Calculated properties

Compound	Symmetry	Functional	Theoretical band gap [eV]
Zr6MoPd	I4/mmm, No. 139	r2SCAN	0.0